## Im-3m Nb(111) on P63/mmc Tm(0001)
r²SCAN+rVV10 results
W_sep: 3.14 J/m^2
smallest cross-interface atomic separation: 2.82 Å
CPD: 0.477 eV

## R-3m LiRhO2(0001) on I-42d CuInSe2(103)
r²SCAN+rVV10 with HSE06 band edges results
hole barrier from LiRhO₂ into CuInSe₂: -0.294 eV
electron barrier from CuInSe₂ into LiRhO₂: 2.35 eV

## Er on a BAs(001) substrate
DFT-r2SCAN results
areal energy density of the interface: -1.57 J/m^2

## Pnma BaCl2(001) on R-3c Al2O3(01-12)
r²SCAN+rVV10 results
W_sep: 0.692 J/m^2
smallest cross-interface atomic separation: 2.42 Å
potential step due to the interface dipole: -0.298 eV

## LaSi on a BP(001) substrate
r²SCAN with HSE06 band edges results
remark: this method failed a lab check: a barrier's change between two contacts on one III–V crystal; this method failed a lab check: a barrier's change between two nitrides or other such compounds on Si or Ge
Ec − EF at the interface: 0.933 eV
EF − Ev at the interface: 1.01 eV

## monoclinic MgV₂O₆(001) on top of monoclinic BiVO₄(110)
r²SCAN+rVV10 with HSE06 band edges results
hole barrier from MgV₂O₆ into BiVO₄: -0.274 eV
electron barrier from BiVO₄ into MgV₂O₆: 0.568 eV

## rhombohedral SrSn₂As₂(0001)/rock-salt InTe(111) interface
r²SCAN+rVV10 results
W_sep: 0.832 J/m^2
smallest cross-interface atomic separation: 3.22 Å
CPD: -0.153 eV

## F-43m GaN(110) on I4/mmm Rb2CaH4(001), fit 2
r²SCAN+rVV10 results
W_sep: 1.01 J/m^2
smallest cross-interface atomic separation: 1.76 Å
potential step due to the interface dipole: 3.61 eV

## F-43m AgI(100) on P63/mmc BaAgP(10-10)
r²SCAN+rVV10 results
W_sep: 1.04 J/m^2
smallest cross-interface atomic separation: 2.48 Å
potential step due to the interface dipole: 1.04 eV

## WSi in P2₁3, cubic
DFT-r2SCAN results
crystallographic density Dx: 12.26 g/cm3
E_compound − E_competing phases: 78 meV atom⁻¹
cohesive energy (E_coh): 6.48 eV per atom
electronic density of states at the Fermi level N(EF): 0.52 per eV per atom

## cubic Nb₃Pt(110)/brownmillerite-type Ca₂Al₂O₅(010) interface
r²SCAN+rVV10 results
remark: this method failed a lab check: work of separation
W_sep: 2.26 J/m^2

## CdGa2O4 in Pnma
an estimate of the branch point (r²SCAN) results
charge neutrality level (CNL) measured from the top of the valence band: 2.97 eV

## hexagonal Zr(10-10)/orthorhombic GeAsSe(001) interface
r²SCAN+rVV10 results
remark: this method failed a lab check: work of separation
W_sep: 2.79 J/m^2

## tetragonal CuGaS₂(110)/pyrochlore La₂Zr₂O₇(110) interface
r²SCAN+rVV10 results
W_sep: 0.777 J/m^2
smallest cross-interface atomic separation: 1.86 Å
potential step due to the interface dipole: 1.54 eV

## P-3m1 Ti2O(0001) on P63/mmc C(0001)
r²SCAN+rVV10 results
W_sep: 2.19 J/m^2
smallest cross-interface atomic separation: 2.20 Å
CPD: 0.386 eV

## film of β-Mn-type Mo₃Al₂C(100) on rock-salt MgO(100)
r²SCAN+rVV10 with HSE06 band edges results
remark: this method failed a lab check: a barrier's change between two metals on one substrate
Ec − EF at the interface: 2.50 eV
EF − Ev at the interface: 4.19 eV

## film of tetragonal Ni₃P(100) on tetragonal Ba₃TiS₅(001)
r²SCAN+rVV10 with HSE06 band edges results
remark: this method failed a lab check: a barrier's change between two metals on one substrate
Ec − EF at the interface: 0.797 eV
EF − Ev at the interface: 1.41 eV

## tetragonal Cu₂CdSnS₄(001) on top of monoclinic La₂Si₂O₇(001)
r²SCAN+rVV10 with HSE06 band edges results
hole barrier from Cu₂CdSnS₄ into La₂Si₂O₇: 2.34 eV
electron barrier from La₂Si₂O₇ into Cu₂CdSnS₄: -3.54 eV

## Co₄Rh₄Si in I4/mmm, tetragonal
DFT-r2SCAN results
formation energy: -0.13 eV per atom

## L10 MnPt(110)/tetragonal PtS(100) interface
r²SCAN+rVV10 results
smallest cross-interface atomic separation: 2.47 Å
potential step due to the interface dipole: 0.0234 eV

## tetragonal SrS₂(112) on top of orthorhombic BiInO₃(010), coincidence cell 2
r²SCAN+rVV10 with HSE06 band edges results
hole barrier from SrS₂ into BiInO₃: 1.94 eV
electron barrier from BiInO₃ into SrS₂: 0.482 eV

## ZnSe/Ge on Ge(110)
HSE06 + spin-orbit coupling results
remark: this method failed a lab check: barrier for electrons
electron barrier from ZnSe into Ge: -0.0480 eV
experiment: the interface of Ge with ZnSe: conduction band offset = 0.51 eV (ZnSe's edge is the higher, average of several measurements, amorphous and crystalline Ge, photoemission)

## cubic LaMg₂(110)/rhombohedral RbTbS₂(10-14) interface
r²SCAN+rVV10 results
remark: this method failed a lab check: work of separation
W_sep: 0.807 J/m^2

## F-43m TiPtGe(110) on Ama2 Sr2SnS4(100)
r²SCAN+rVV10 with HSE06 band edges results
hole barrier from TiPtGe into Sr₂SnS₄: 1.70 eV
electron barrier from Sr₂SnS₄ into TiPtGe: -0.379 eV